Calculated properties

compound & system & functional & remark & adsorption energy (negative if bound) [eV] \\
\hline
RuCp2 adsorbed on amorphous SiO2 with 4.1 OH per nm² & intact molecule, surface coverage 0.69 nm^-2 & RPBE-D3//r2SCAN+rVV10 & the same calculation in r2SCAN+rVV10 missed its lab check; one small patch, and a learned potential made the glass; the surface is metastable, as it has a lower form & -1.01 \\
EtSH adsorbed on Si(100)-(2×1), with one Cl on each dimer atom & coverage 0.85 per nm², intact & RPA@PBEsol//r2SCAN+rVV10 & not checked against measurements & -0.20 \\